First-principles data

gas-phase silyl group transfer between ReCl5 and SiH2Cl2 producing Re(SiHCl2)Cl4 and HCl
functional: ωB97X-D3(BJ)
bond length r(Re–Cl) (reactant 1, reacting bond): 2.29 angstrom
Mayer bond order of the first reactant's reacting rhenium–chlorine bond: 1.04
Hirshfeld stockholder charge of the first reactant's rhenium atom: 0.46 e
d(H–Si) of the reacting bond in the second reactant: 1.47 angstrom
H–Si Mayer bond order in the second reactant (reacting bond): 0.94

the gas-phase ligand exchange ReCl5 + BH3 → ReHCl4 + BH2Cl
functional: ωB97X-D3(BJ)
bond length r(Re–Cl) (reactant 1, reacting bond): 2.29 angstrom
Mayer bond order of the first reactant's reacting rhenium–chlorine bond: 1.04
Hirshfeld stockholder charge of the first reactant's rhenium atom: 0.46 e
d(B–H) of the reacting bond in the second reactant: 1.20 angstrom
B–H Mayer bond order in the second reactant (reacting bond): 0.98
boron partial charge in reactant 2 (Hirshfeld scheme): 0.18 e